With r2SCAN+rVV10, we obtain for the reaction O-H* + O-GaEt2* → (O)2GaEt* + C2H6 (later ligand exchange; following O-H* + GaEt3 → O-GaEt2* + C2H6; the grafted Ga is bonded to one O and one OH of the surface) on hydroxylated rutile SnO2 (110) surface with terminal and bridging OH densities of 4.7 and 4.7 nm⁻² respectively (1.29 nm² supercell) (remark: other bonds change too; sensitive to the slab's thickness) a transition-state Bader charge of the reacting Ga atom of 1.61 e and a transition-state Bader charge of the reacting C atom of -0.50 e.
Calculations on the reaction NH3 → NH2* + H* (dissociative adsorption) on clean GaN(10-10) (0.99 nm² supercell) with r2SCAN+rVV10 yield a transition-state Bader charge of the reacting Ga atom of 1.68 e and a transition-state Bader charge of the reacting H atom of 0.51 e.
Calculations on the reaction Zn(CH3)2(g) → ZnCH3* + CH3* (dissociative adsorption; ZnCH3 goes to the As atom and CH3 to the Ga atom) at two bonded surface atoms (bare Ga and bare As) on clean GaAs(111)A-2×2 (1.66 nm² cell) with r2SCAN+rVV10 yield a transition-state Bader charge of the reacting Ga atom of 0.81 e, a transition-state Bader charge of the reacting As atom of -0.74 e, a transition-state Bader charge of the reacting Zn atom of 0.77 e and a transition-state Bader charge of the reacting C atom of -0.48 e.